the gas-phase abstraction NbBr5 + SiH3 → NbBr4 + SiH3Br | collision theory for hard spheres 5 Å across (remark: not checked against measurements; no saddle was found, and the real rate may be far lower) | log10 k_∞ at 100 °C (upper limit, k_∞ in cm³ molecule⁻¹ s⁻¹): -9.4 | log10 k_∞ at 200 °C (upper limit, k_∞ in cm³ molecule⁻¹ s⁻¹): -9.3 | log10 k_∞ at 300 °C (upper limit, k_∞ in cm³ molecule⁻¹ s⁻¹): -9.3 | log10 k_∞ at 400 °C (upper limit, k_∞ in cm³ molecule⁻¹ s⁻¹): -9.3
the aqueous cleavage of the Si-O bond of Si(OH)2(O⁻)-OSiH3 (a cluster model of SiO2 in an alkali) by HF with H3O⁺, 3 further explicit waters, etchant at 1 mol/L, its parts already together, associative path | LC-ωPBE-D3(BJ)/SMD//B3LYP-D4 (remark: this method missed its lab check; in ωB97M-V/SMD it lies below a neighboring minimum, so is no barrier from that side) | TS3 free energy vs. free reactants (Si-O bond rupture, 25 °C): -51.6 kJ/mol